Simulation summary

| Formula | System | Functional | Shortest nonbonded distance from adsorbate O to surface Mg [Å] | Largest change in O-H bond length on adsorption [Å] |
|---|---|---|---|---|
| H2O adsorbed on fluorinated MgO(111), with 13.1 bridging F per nm² | non-dissociative adsorption, θ = 1.09 nm⁻² | r2SCAN+rVV10 | 3.32 | 0.001 |